Computed values

We ran v2-sregTM on C4 Hf1 V3 in Pmm2, #25 and found that its density of states within about 0.2 eV of the Fermi energy is 0.523 states/eV per atom.